Relaxed structures from a DFT study of these cases:
- the etch step (*Ge)2(*SiF)SiF + F(g) → (*Ge)(*SiF)SiF2 + *Ge• (F• breaking the Si-Ge back bond, from the Si side; Ge in place of two of the site's Si neighbours) on Si(100)-(2×1), with one F on each dimer atom
- the etch step F(g) → F (on the site's own Si), with the surface's Ge-Si (the named bond) parted (the first reaction of F• near the Si-Ge back bond of (*Ge)2(*SiF)SiF; Ge in place of two of the site's Si neighbours) on Si(100)-(2×1), with one F on each dimer atom

They can include metastable forms and reference structures, such as a clean host or a free molecule. Learned potentials proposed many of the starting structures, and made any amorphous part.

A slab (F9Ge2H16Si54, net moment 1 μB), relaxed in r2SCAN+rVV10 with the first 32 atoms held:
81
Lattice="10.8715 0 0 0 10.8715 0 0 0 25" pbc="T T F"
H 0.806 0.806 6.004
H 6.24 0.804 6
H 1.912 1.912 6.004
H 7.35 1.914 6
H 3.523 3.523 6.004
H 8.957 3.522 6
H 4.63 4.63 6.004
H 10.068 4.632 6
H 0.804 6.24 6
H 6.241 6.241 6.004
H 1.914 7.35 6
H 7.348 7.348 6.004
H 3.522 8.957 6
H 8.959 8.959 6.004
H 4.632 10.068 6
H 10.066 10.066 6.004
Si 0 0 6.927
Si 5.436 0 6.927
Si 2.718 2.718 6.927
Si 8.154 2.718 6.927
Si 0 5.436 6.927
Si 5.436 5.436 6.927
Si 2.718 8.154 6.927
Si 8.154 8.154 6.927
Si 4.077 1.359 8.286
Si 9.513 1.359 8.286
Si 1.359 4.077 8.286
Si 6.795 4.077 8.286
Si 4.077 6.795 8.286
Si 9.513 6.795 8.286
Si 1.359 9.513 8.286
Si 6.795 9.513 8.286
Si 8.134 0.019 9.642
Si 5.46 2.7 9.648
Si 10.854 2.737 9.643
Si 8.17 5.413 9.646
Si 2.698 5.454 9.638
Si 0.024 8.133 9.64
Si 5.415 8.174 9.638
Si 2.739 10.847 9.642
Si 1.359 1.352 10.928
Si 4.06 4.077 10.943
Si 6.791 6.812 10.941
Si 9.52 9.516 10.926
Si 6.795 1.357 11.075
Si 9.513 4.078 11.07
Si 1.363 6.787 11.062
Si 4.085 9.508 11.067
Si 5.487 5.384 12.231
Si 2.724 2.692 12.26
Si 8.169 8.159 12.258
Si 0.004 10.868 12.259
Si 2.718 8.151 12.438
Si 8.16 2.715 12.46
Si 10.866 5.447 12.451
Si 5.439 10.863 12.464
Si 9.567 1.292 13.728
Si 4.02 1.393 13.732
Si 6.747 4.129 13.746
Si 9.471 6.858 13.725
Si 6.872 9.461 13.718
Si 1.308 9.559 13.725
Ge 1.4 4.009 13.759
Ge 3.838 7.048 14.299
Si 2.22 0.471 14.947
Si 4.956 3.184 14.937
Si 7.68 5.933 14.931
Si 10.384 8.656 14.94
Si 8.667 10.363 14.93
Si 0.491 2.162 14.958
Si 6.041 7.698 15.024
Si 3.217 4.847 15.052
F 2.885 7.993 15.516
F 2.618 0.107 16.449
F 5.382 2.773 16.424
F 8.084 5.516 16.423
F 10.741 8.266 16.446
F 8.264 10.76 16.427
F 0.096 2.552 16.458
F 2.802 4.996 16.589
F 5.895 8.129 16.559

A slab (F9Ge2H16Si54, net moment 1 μB), relaxed in r2SCAN+rVV10 with the first 32 atoms held:
81
Lattice="10.8715 0 0 0 10.8715 0 0 0 25" pbc="T T F"
H 0.806 0.806 6.004
H 6.24 0.804 6
H 1.912 1.912 6.004
H 7.35 1.914 6
H 3.523 3.523 6.004
H 8.958 3.522 6
H 4.63 4.63 6.004
H 10.068 4.632 6
H 0.804 6.24 6
H 6.241 6.241 6.004
H 7.348 7.348 6.004
H 1.914 7.35 6
H 3.522 8.958 6
H 8.959 8.959 6.004
H 4.632 10.068 6
H 10.066 10.066 6.004
Si 0 0 6.927
Si 5.436 0 6.927
Si 2.718 2.718 6.927
Si 8.154 2.718 6.927
Si 0 5.436 6.927
Si 5.436 5.436 6.927
Si 2.718 8.154 6.927
Si 8.154 8.154 6.927
Si 4.077 1.359 8.286
Si 9.513 1.359 8.286
Si 1.359 4.077 8.286
Si 6.795 4.077 8.286
Si 4.077 6.795 8.286
Si 9.513 6.795 8.286
Si 1.359 9.513 8.286
Si 6.795 9.513 8.286
Si 8.131 0.02 9.644
Si 5.452 2.695 9.64
Si 10.859 2.738 9.649
Si 8.186 5.412 9.647
Si 2.698 5.454 9.644
Si 0.014 8.133 9.637
Si 5.418 8.168 9.642
Si 2.73 10.867 9.641
Si 4.067 4.062 10.929
Si 6.797 6.786 10.926
Si 9.506 9.506 10.926
Si 1.365 1.373 10.952
Si 4.077 9.524 11.047
Si 6.788 1.359 11.07
Si 9.536 4.082 11.086
Si 1.353 6.798 11.061
Si 5.432 5.411 12.239
Si 10.862 10.869 12.247
Si 2.732 2.723 12.297
Si 8.145 8.148 12.259
Si 2.685 8.192 12.424
Si 8.152 2.724 12.452
Si 0.017 5.461 12.492
Si 5.429 10.859 12.461
Si 9.54 1.283 13.7
Si 4.022 1.389 13.745
Si 6.744 4.146 13.714
Ge 4.15 6.795 13.675
Si 9.451 6.86 13.738
Si 6.841 9.445 13.728
Si 1.288 9.577 13.725
Ge 1.442 4.046 13.841
Si 7.654 5.937 14.944
Si 10.359 8.667 14.936
Si 8.64 10.368 14.93
Si 2.197 0.492 14.955
Si 0.439 2.16 14.952
Si 5.084 3.09 14.99
Si 5.953 7.651 14.971
Si 3.126 4.343 15.561
F 3.235 5.729 16.338
F 2.592 0.07 16.446
F 5.71 2.517 16.351
F 10.811 2.51 16.429
F 8.047 5.517 16.438
F 10.753 8.277 16.438
F 8.252 10.77 16.429
F 5.565 8.054 16.467
F 2.58 3.348 16.696
